We ran r²SCAN on B-doped Σ3 (111)[1-10] symmetric tilt grain boundary in bcc W (most stable interstitial site, one solute atom per 0.70 nm²) (remark: this method missed its lab check) and found that its segregation energy from interstitial solution in bulk tungsten (negative when the solute is bound) is -3.57 eV.